First-principles data

compound & space group & case & method & remark & result \\
\hline
Si & P63/mmc & I2 stacking fault on (0001) & HSE06 on r2SCAN geometries & - & planar fault energy -70.9 mJ/m² \\
boron arsenide (BAs) & F$\bar{4}$3m & coherent twin boundary with (111) as the twin plane, rotation twin, in-plane biaxial strain of −2% & HSE06 on r2SCAN geometries & not checked against measurements & planar fault energy -8.3 mJ/m² \\
gallium phosphide (GaP) & P6$_3$mc & intrinsic I$_1$ fault on the (0001) plane & r²SCAN & not checked against measurements & planar fault energy -27.4 mJ/m²; unrelaxed fault energy -26.4 mJ/m² \\
silicon carbide (SiC) & F$\bar{4}$3m & antiphase domain boundary on (110), laterally shifted from the ideal geometry, p = 2×10²⁰ cm⁻³ & r²SCAN & not checked against measurements & planar fault energy 2190 mJ/m² \\